Calculated properties

3R graphite (C) (-3.6% biaxial strain in the (0001) plane, other dimensions held) was studied in vdW-DF3-opt2, where its strain energy per atom equals 98.16 meV atom⁻¹ and its mean in-plane normal stress in the tension-positive convention equals -54.08 GPa.
PH$_2$F$_3$ in Cmcm, #63 (at 1 GPa) was studied in HSE06+D3, where its calculated band gap E$_g$ equals 8.47 eV.